{"formula": "TaNbW6S12Se4", "sg": "Imm2, #44", "xc": "r2SCAN+D3(BJ)", "formation energy from the elements [eV per atom]": -0.9}
{"formula": "CdHg2SSe2", "sg": "Cmc2_1, #36", "xc": "PET-MAD-S 1.6+D3(BJ) (machine-learned potential)", "formation energy from the elements [eV per atom]": -0.4}
{"formula": "HfZrNbN2", "sg": "R3m, #160", "xc": "PET-OMAD-S (machine-learned potential)", "formation energy from the elements [eV per atom]": -1.5}
{"formula": "Pd5Cu5B2", "sg": "F-43m, #216", "xc": "MACE-MPA-0 (machine-learned potential)", "formation energy from the elements [eV per atom]": -0.2}
{"formula": "orthorhombic TiNiSi", "sg": "Pnma", "xc": "OFR2", "remark": "doubtful: it includes the strain energy of another functional's geometry", "formation energy from the elements [eV per atom]": -0.8}
{"formula": "RhPt2CuNi4", "sg": "I4/mmm", "xc": "HSE06", "remark": "doubtful: it includes the strain energy of another functional's geometry", "formation energy from the elements [eV per atom]": -0.2}
{"formula": "Zr4AsS5", "sg": "C2/m", "xc": "HSE06", "remark": "doubtful: it includes the strain energy of another functional's geometry", "formation energy from the elements [eV per atom]": -1.6}
{"formula": "BaGa2B2O7", "sg": "R32", "xc": "LDA", "remark": "doubtful: it includes the strain energy of another functional's geometry", "formation energy from the elements [eV per atom]": -2.6}
{"formula": "Cd4ZnSSe4", "sg": "R3m, #160", "xc": "LDA", "remark": "doubtful: it includes the strain energy of another functional's geometry", "formation energy from the elements [eV per atom]": -0.6}
{"formula": "Cs4CrSe2S2", "sg": "C2, #5", "xc": "PBEsol", "formation energy from the elements [eV per atom]": -1.0}
{"formula": "Zn2Mo3O8", "sg": "P63mc", "xc": "vdW-DF-C09", "remark": "doubtful: it includes the strain energy of another functional's geometry", "formation energy from the elements [eV per atom]": -2.0}
{"formula": "Si8C2Sn5Ge", "sg": "Amm2, #38", "xc": "PBEsol", "formation energy from the elements [eV per atom]": 0.4}
{"formula": "ZrTi2Pt9", "sg": "P-3m1, #164", "xc": "TPSS", "remark": "doubtful: it includes the strain energy of another functional's geometry", "formation energy from the elements [eV per atom]": -0.9}
{"formula": "Ba3CaLa2Nb2O12", "sg": "Pm", "xc": "SCAN+rVV10", "remark": "doubtful: it includes the strain energy of another functional's geometry", "formation energy from the elements [eV per atom]": -3.4}
{"formula": "Fr6H2Br3F", "sg": "Cm, #8", "xc": "HSE06", "formation energy from the elements [eV per atom]": -1.4}
{"formula": "CoAg2Cu3", "sg": "P-3m1, #164", "xc": "PBEsol", "formation energy from the elements [eV per atom]": 0.2}
{"formula": "Li5Y3", "sg": "Amm2, #38", "xc": "r2SCAN", "remark": "doubtful", "formation energy from the elements [eV per atom]": 0.2}
{"formula": "Y2ZnAl", "sg": "P4/mmm, #123", "xc": "PBEsol", "formation energy from the elements [eV per atom]": -0.4}
{"formula": "WIr5Al4", "sg": "P4/mmm", "xc": "r2SCAN+D3(BJ)-ATM", "formation energy from the elements [eV per atom]": -0.9}
{"formula": "Sc4Pd2Ag", "sg": "R-3m, #166", "xc": "r2SCAN+rVV10", "formation energy from the elements [eV per atom]": -0.5}
{"formula": "Cs2TaBr3ClI2", "sg": "Fmm2, #42", "xc": "r2SCAN+SOC", "formation energy from the elements [eV per atom]": -1.6}
{"formula": "LuPd2Au2", "sg": "C2/m, #12", "xc": "BEEF-vdW", "remark": "doubtful: it includes the strain energy of another functional's geometry", "formation energy from the elements [eV per atom]": -0.6}
{"formula": "NiAu2In", "sg": "I4/mmm", "xc": "SevenNet-l3i5 (machine-learned potential)", "formation energy from the elements [eV per atom]": -0.1}
{"formula": "Ta6Nb5", "sg": "C2/m, #12", "xc": "r2SCAN", "formation energy from the elements [eV per atom]": 0.0}
{"formula": "Ti3Zn2O", "sg": "P4_132, #213", "xc": "MACE-MPA-0 (machine-learned potential)", "formation energy from the elements [eV per atom]": -1.1}
{"formula": "Ca4InSnGe4", "sg": "P4/m, #83", "xc": "PBEsol", "formation energy from the elements [eV per atom]": -0.6}
{"formula": "Ga3AlB4N8", "sg": "P3m1, #156", "xc": "PBEsol", "formation energy from the elements [eV per atom]": -0.7}
{"formula": "Hf2CuZn6", "sg": "P-3m1, #164", "xc": "PET-OMat-S (machine-learned potential)", "formation energy from the elements [eV per atom]": -0.1}
{"formula": "Sc2TeSe", "sg": "P6_3/mmc, #194", "xc": "r2SCAN", "formation energy from the elements [eV per atom]": -1.6}
{"formula": "Tl2TaCl6", "sg": "P-3m1, #164", "xc": "r2SCAN", "formation energy from the elements [eV per atom]": -1.4}
{"formula": "LiTaRuSi", "sg": "F-43m, #216", "xc": "PBEsol", "formation energy from the elements [eV per atom]": -0.5}
{"formula": "Mg3Ag2Ga9", "sg": "Immm, #71", "xc": "PET-OMAD-S (machine-learned potential)", "formation energy from the elements [eV per atom]": -0.1}